1. Sb4Te3 [R-3m]: r2SCAN+rVV10 calculated E_gap 0.0 eV